The band of the skeletal bend at CH bonded to two C and Hf (mixed with the bend of CH bonded to two C and Hf; skeletal bend at Hf bonded to 10 C, Cl and O; the higher in wavenumber of 2 such; 4 modes per cell) at the reacting site after the step O-H* + HfCp2Cl2 → O-Hf(C5H5)2Cl* + HCl on α-cristobalite SiO2(101) with 4.9 single silanols per nm² (1.6 nm² cell) was studied in r2SCAN+rVV10 (remark: such values missed their lab check in r2SCAN+rVV10; the product may have lower forms), where its harmonic vibrational frequency of the band's lowest mode equals 858 1/cm and its highest harmonic frequency in the band equals 862 1/cm.
Within r2SCAN, a Ga atom (bonded to 5 O; 2.36 Å from the defect) at an O vacancy holding two H (charge +2; as one H on metal and a hydroxyl; the missing O was bonded to 3 Ga; nearest metals Ga at 1.9 Å, Ga at 2.0 Å, Ga at 2.4 Å, In at 3.3 Å and Ga at 3.3 Å) in amorphous oxide of In and Ga in the atomic ratio 1:1 (remark: not checked against measurements; a learned potential made the glass; without the cell's charged background, about 0.2 eV higher per unit of positive charge; with the core hole its sign may differ) is found to have a Ga 1s XPS binding energy shift (initial-state approximation) referenced to the mean of all Ga sites in the defect-free film of 0.20 eV and an initial-state Ga 1s core-level shift (CLS) from the same atom's binding energy in the pristine structure of 0.22 eV.
The recoil ejection of NH from the surface of initially bare β-Si3N4(10-10), then modified (added HF: 0.8 per nm²) (single trajectory, recoil energy 9.198 eV, whole NH group kicked along the outward surface normal, 2 N–Si bonds to the surface, group's N atom 2.06 Å below the topmost atom, 1.32 nm² cell, 0 K) was studied in r2SCAN molecular dynamics, where its m(NH) within the atomic spheres at t = 5.15 fs equals 0.00 Bohr magnetons, its m(NH) within the atomic spheres at t = 11.48 fs equals 0.00 Bohr magnetons, its m(NH) within the atomic spheres at t = 21.35 fs equals 0.19 Bohr magnetons, its m(NH) within the atomic spheres at t = 34.05 fs equals 1.12 Bohr magnetons, its m(NH) within the atomic spheres at t = 51.27 fs equals 1.27 Bohr magnetons and its m(NH) within the atomic spheres at t = 71.26 fs equals 1.26 Bohr magnetons.
Within r2SCAN+rVV10, HBr on AlN(10-10) (F on every top Al, H on every top N, one each) (non-dissociative adsorption, θ = 1.08 nm⁻²) is found to have a q_ads (Bader, net) of 0.04 e and an adsorption-induced vacuum level shift of -0.13 eV.
Within HSE06 ΔSCF, an N atom (bonded to 1 Si at 1.77 Å and 3 Ga at 1.98 to 2.04 Å; bonded to the added Si; 1.4 Å into the GaN from the interface at the Ga face (0001) of GaN) at a Ga dangling bond (backed by three N) with Si in place of the Ga (charge +1; spin moment 1 μB; 0.8 Å into the GaN from the interface at the Ga face (0001) of GaN) in a stack of SiO2 on the polar faces of GaN (remark: atoms' shifts narrowly missed their lab check; one small model of the interface; the mean of any spin-split line) is found to have a N 1s binding energy minus its average over interior sites of the GaN without the defect of 0.65 eV.
Within DD-r2SCAN, an Au(Si) center in zinc-blende Si0.5Ge0.5 (ordered alloy, total magnetic moment 0 μB for q = -1 and 1 μB for q = -2) (remark: the spin is unsure; the same atoms are lower as another defect; such barriers missed their lab check, and real ones can be far lower) is found to have a classical e⁻ capture barrier (CCD curve crossing, q_initial = -1) of 0.01 eV, an electron capture barrier from Marcus theory (initial charge state -1) of 0.01 eV and a nonradiative hole capture barrier in the Marcus approximation, charge state -2 before capture of 1.90 eV.
Within r2SCAN ΔSCF, a Zn atom (with a share of the trapped electrons; neighbours O at 1.95 and 2.05 Å; H at 1.69 Å; nearest metal In at 2.54 Å; 1.69 Å from the defect) at an O vacancy with one H 2.2 Å away (charge -1; as H on metal; the missing O was bonded to 2 In and 1 Zn; the metals nearest to the vacant site are Zn at 1.7 Å, In at 2.0 Å, In at 2.4 Å, Zn at 2.9 Å and Ga at 3.5 Å) in amorphous mixed oxide of indium, gallium and zinc in the atomic proportions 2:1:2 (remark: not checked against measurements; a learned potential made the glass; metals trap two of the electrons, and in HSE06 such forms are almost never as stable as charge +1; without the cell's charged background, about 0.2 eV higher per unit of positive charge) is found to have a zinc 2p core-level binding energy minus its mean value in the film without defects of 0.47 eV.
Interstitial Mn in BN [F-43m] was studied in HSE06 (remark: a lower state may be missing; a charge may not be stable; this method missed its lab check on levels), where its zero-phonon transition energy for hole capture by the q = 0 defect equals 4.77 eV, its reorganization energy for hole capture by the q = 0 defect equals 0.68 eV, its mean phonon energy ħω for hole capture at q = 0 equals 115 meV, its Huang–Rhys factor (lower bound) for hole capture in the 0 charge state equals 6.0, its classical barrier for nonradiative hole capture in charge state 0 equals 6.11 eV and its PL band maximum ħω_max for radiative capture of a VBM hole in charge state 0 equals 4.08 eV.
Within HSE06, P on Si's site next to Y on Hf's site in HfSiO4 [I41/amd] (charge -1, spin 1/2, about C1 symmetry, nucleus: O with 1 P at 1.68 Å and 2 Hf at 2.11 to 2.18 Å, 1.68 Å from the atom with the most spin) (remark: this charge is never the stable one) is found to have an isotropic ¹⁷O hyperfine constant A_iso of -138 MHz, a ¹⁷O anisotropic HFCC A_aniso (A∥ = A_iso + 2A_aniso) of -26.2 MHz, a nuclear quadrupole coupling constant of ¹⁷O of -4.23 MHz, an asymmetry parameter of the electric-field-gradient (EFG) tensor of 0.69, an integrated spin magnetization in the atom's Voronoi volume of 0.165 electrons and a local s-channel spin population (PAW-sphere projection) of 0.015 electrons.
Within optB88-vdW//rev-vdW-DF2, SiClI(ads) → SiI(ads) + Cl(ads) on NiSi(010) (Ni/Si termination, b < a < c) (remark: not checked against measurements) is found to have a reaction energy with each species adsorbed separately of -0.15 eV.
Co on Ti's site in cubic SrTiO3 [Pm-3m] was studied in r2SCAN with HSE06 band edges (remark: less sure for a partly filled d or f shell; a charge may not be stable; the host's gap is unsure; this method missed its lab check), where its (+3/+2) charge transition level above the VBM equals 0.41 eV, its (+3/+2) charge transition level below the CBM equals 2.92 eV, its (+2/+1) charge transition level above the VBM equals 0.65 eV and its (+2/+1) charge transition level below the CBM equals 2.68 eV.
the gas-phase abstraction Ru(chd)(CO)3 + F → Ru(cyclo[CH2CHCHCHCHCH])(CO)3 + HF (chd: 1,3-cyclohexadiene) was studied in PW6B95-D3(BJ)//ωB97X-D3(BJ) (remark: the same calculation in ωB97M-V missed its lab check on transition metals' reaction enthalpies), where its H(products) − H(reactants) at 298 K equals -203.5 kJ mol⁻¹.
Within r2SCAN, an extra In atom in amorphous Pd80Si20 (relaxed from the largest voids, mean over sites) (remark: a learned potential made the glass) is found to have a QTAIM charge of In at the equilibrium position of 0.81 e, a QTAIM atomic volume of In at the equilibrium position of 14.5 Å^3, an In magnetic moment at the energy minimum of 0 Bohr magnetons and a nearest-neighbour distance from In at its equilibrium position of 2.59 Å.
Within B3LYP-D4/C-PCM with 12 explicit outer waters, the [Hf(C2H5O2)(OH)5]²⁻ dianion in the aqueous phase (octahedral, singlet, ligand bound by 1 alcohol O, protonated at alcohol O; ligand, in any protonation state: ethylene glycol) is found to have a mean d(Hf–O_alcohol) of 2.050 Å, a ⟨r(Hf–O_OH)⟩ of 2.130 Å, a count of donated hydrogen bonds to outer-sphere water of 5 and a count of accepted hydrogen bonds from outer-sphere water of 11.
An O atom (neighbours Ga at 1.84 Å (which has 4 O), Zn at 1.94 Å (4 O), Zn at 2.08 Å (5 O), Zn at 2.32 Å (5 O)) in amorphous oxide of Ga and Zn in the atomic ratio 1:5 (pristine, quenched model 3, 1 eV broadening, energies calibrated against the measured ZnO peak) was studied in r2SCAN with half a core hole (remark: such values missed their lab check; a learned potential made the glass), where its O K-edge absorption onset at a cross section of 0.25 Mb equals 531.95 eV, its O K-edge XAS intensity-weighted average energy (IWAE, 528–548 eV) equals 538.79 eV, its location of the 1st of 2 maxima in the O K-edge absorption cross-section equals 534.5 eV and its O K-edge XAS peak position (peak 2 of 2) equals 539.0 eV.
Within RPBE on rescaled r2SCAN geometries, an unsupported 1.21-nm-thick nanosheet with (110) faces, made of Rh (rhodium) [No. 225] (slab of 9 atomic layers, ordered F adlayer (9.8 atoms/nm²) on the top surface) (remark: this method missed its lab check on elements' work functions) is found to have a work function Φ averaged over both faces of 5.68 eV.